Computed values

| crystal | space group | case | functional | remark | result | lab value |
|---|---|---|---|---|---|---|
| LiAsP2O7 | P-1 | - | DFT-r2SCAN | - | magnetic moment 0.00 μB per atom | - |
| NaLiHgS$_{2}$ | P3m1, #156 | - | DFT-r2SCAN | - | density-of-states mass of the electrons 0.16 mₑ; electron mass in the lightest direction 0.16 mₑ; electron mass in the heaviest direction 0.20 mₑ; electrons' distance to the next band at their edge 3.78 eV; density-of-states mass of the holes 2.63 mₑ; hole mass in the lightest direction 1.46 mₑ | - |
| Li3HgCd2Sb3 | I-4m2 | temperature: 600 | PET-MAD, anharmonic (SCPH), on a structure that the potential relaxed and DFT didn't | - | lowest static frequency in the superlattice at 600 K by SCPH in a learned potential 15 cm⁻¹; static frequency of the softest mode that doubles the cell at 600 K by SCPH in a learned potential 20 cm⁻¹; static frequency of the lowest optical mode at Γ at 600 K by SCPH in a learned potential 28 cm⁻¹; static frequency of the lowest optical mode at Γ, if it's polar, at 600 K by SCPH in a learned potential 28 cm⁻¹; anharmonicity σ, with zero-point motion, at 600 K by SCPH in a learned potential 0.47; volume at 600 K by SCPH in a learned potential 25.81 Å³ per atom | - |
| Ba2GaSn | Amm2 | - | DFT-r2SCAN | - | volume 38.0 Å³ per atom | - |
| TlGeI$_{2}$Br | Cm, #8 | - | DFT-HSE06 | - | calculated least direct gap 1.01 eV | - |
| orthorhombic AlCF4MgN2Na | Pnma | gap: HSE06, wavelength: 546, thickness: 500 | r2SCAN with independent particles and HSE06's gap | - | spread of the onset of absorption between polarisations 2.52 eV; absorption coefficient at 546 nm 0.00 per μm; electronic permittivity by independent particles 2.42; Abbe number 47.8 | - |
| orthorhombic BaGaHfN3 | Cmcm, #63 | - | DFT-r2SCAN | - | volume 15.2 Å³ per atom | - |
| AgGe$_{2}$SbTe$_{4}$ | Cmmm, #65 | - | r2SCAN+rVV10 | - | mean absorption of a small sphere in water from 400 to 700 nm 5.9 μm² per μm³ | - |
| rock-salt CsI | - | - | DFT-r2SCAN | - | formation energy -1.77 eV per atom | CsI (Pm-3m): formation enthalpy -346.6 kJ/mol (298 K) |
| TlAsS$_{2}$ | Cc, #9 | - | r2SCAN with spin-orbit coupling | - | spin splitting at the valence edge in r2SCAN 3 meV; Rashba coefficient of the valence edge in r2SCAN 0.18 eV Å; share of the valence edge's spins on one axis in r2SCAN 59 %; overall share of the valence edge's spins on one axis in r2SCAN 52 %; spin splitting at the conduction edge in r2SCAN 23 meV | - |
| CsPt4Ge3 | P4/mmm | - | r2SCAN+rVV10 | - | spin polarisation of the current, negative for the minority spin 0.0 %; root-mean-square Fermi velocity 4.72 10⁵ m/s; lowest plasma frequency of any direction 2.25 eV; resistivity times mean free path 20.7 10⁻¹⁶ Ω m²; resistivity times mean free path, along the best axis 16.9 10⁻¹⁶ Ω m²; resistivity times mean free path, along the worst axis 38.4 10⁻¹⁶ Ω m² | - |
| YRu$_{3}$B$_{2}$ | P6/mmm, #191 | - | r2SCAN, from the optical spectrum | - | plasma energy of the free electrons 4.52 eV | - |
| RbHSeO$_{3}$ | P1, #1 | - | GW (G0W0@r2SCAN) | - | calculated band gap 7.21 eV | - |
| CaCo$_{2}$B$_{2}$ | I4/mmm, #139 | - | DFT-r2SCAN | - | resistivity at 300 K of a square wire 8 nm wide in r2SCAN 44.2 μΩ cm | - |
| Li$_{2}$BiCo$_{3}$O$_{8}$ | R-3m, #166 | - | r2SCAN+U | - | share of the lattice thermal conductivity that is tunnelling between modes at 300 K by the Boltzmann equation in r2SCAN+U 1 %; lattice thermal conductivity in its worst direction at 300 K by the Boltzmann equation in r2SCAN+U 23.94 W/(m K); ratio of the best direction's lattice thermal conductivity to the worst's at 300 K by the Boltzmann equation in r2SCAN+U 1.06; mean width of the phonons, as a share of their frequency, in r2SCAN+U at 300 K 0.7 %; share of the heat-carrying phonons' scattering that is by four-phonon collisions at 300 K by the Boltzmann equation in r2SCAN+U 4 %; lattice thermal conductivity in its best direction at 300 K by the Boltzmann equation in r2SCAN+U 25.28 W/(m K) | - |
| KAu$_{3}$S$_{2}$ | P-3m1, #164 | - | DFT-HSE06 | - | calculated band gap 2.31 eV | - |
| Li2Be(CN2)2 | P42/nnm | - | DFT-HSE06 | - | magnetic moment 0.00 μB per atom | - |
| NH$_{2}$Cl | P2$_{1}$, #4 | - | r2SCAN+D4 | - | magnetic moment 0.00 μB per atom | - |
| NaBP$_{2}$O$_{7}$ | P2/c, #13 | - | r2SCAN+rVV10 | - | density 2.33 g/cm³; energy above competing phases 40 meV/atom; cohesive energy 5.58 eV/atom | - |
| PtSnS | Pmn2$_{1}$, #31 | - | r2SCANh | - | magnetic moment 0.00 μB per atom | - |
| Mn$_{2}$Fe$_{2}$N | P4/mmm, #123 | - | DFT-PBE | - | formation energy -0.08 eV per atom | - |
| Zr$_{4}$RuOsSi$_{4}$ | Cm, #8 | - | DFT-r2SCAN | - | volume 17.0 Å³ per atom | - |
| NaAlF$_{4}$ | P2$_{1}$/m, #11 | - | DFT-r2SCAN | - | static dielectric constant 7.9 | - |
| LiMgF3 | R3c | - | DFT-HSE06 | - | calculated least direct gap 10.12 eV | - |
| LiGeBr$_{3}$ | Pnma, #62 | - | r2SCAN+rVV10 | - | density 4.19 g/cm³; energy above competing phases 3 meV/atom; cohesive energy 3.05 eV/atom | - |
| Sc2(CN2)3 | C2/m | - | r2SCAN+rVV10 | - | bulk modulus 72 GPa; shear modulus 24 GPa; Young's modulus 66 GPa | - |
| NbVO5 | Cmcm | - | r2SCAN+rVV10 | - | volume 11.9 Å³ per atom | - |
| CsLuMo$_{2}$O$_{8}$ | P-3m1, #164 | - | r2SCAN, of the electrons alone, at long wavelengths | - | refractive index 1.682; birefringence 0.059 | - |
| Li2NiIrH6 | Fm-3m | - | DFT-r2SCAN | - | density 6.06 g/cm³; energy above competing phases 42 meV/atom; cohesive energy 3.21 eV/atom; states at Fermi level 0.14 per eV per atom | - |
| Na$_{3}$SrW$_{4}$O$_{7}$N$_{5}$ | P1, #1 | - | DFT-r2SCAN | without LO-TO splitting | highest zone-center phonon 1081 cm⁻¹ | - |
| LuMgPd | P-62m, #189 | - | DFT-r2SCAN | - | density 8.23 g/cm³; energy above competing phases -11 meV/atom; cohesive energy 4.05 eV/atom; states at Fermi level 0.66 per eV per atom | - |
| RbAuZn$_{2}$ | R-3m, #166 | - | DFT-r2SCAN | - | energy above competing phases -23 meV/atom; states at Fermi level 0.31 per eV per atom | - |